Calculated properties

compound	symmetry	case	method	volume [Å³ per atom]
BiInTe	#11	spin-restricted	r2SCAN+rVV10	38.8